DFT results

## tetragonal ZrTi2PdO in I4/mcm, #140, C-for-O substitution, 1 in every 6 substituted
hybrid DFT (HSE06) results
DOS near EF (about ±0.4 eV): 0.567 states/eV per atom